Calculated properties

compound  symmetry  system  theory  remark  minimum principal component of the elastic dipole tensor, charge state -1, Fermi level at the valence band maximum (positive for expansion) [eV]  intermediate principal component of the defect elastic dipole in charge state -1, Fermi energy at the valence-band maximum, positive for a defect that expands the host [eV]  elastic dipole tensor, max. principal value (q = -1, EF at VBM, > 0 for expansion) [eV]
monoclinic HfO2  P21/c  aluminum–tantalum defect pair (Al_{Hf}–Ta_{Hf}), lowest-energy structure taken separately for each charge  HSE06  the supercell may bias an open shell's anisotropy; not checked against measurements  -21.0  -6.0  -3.3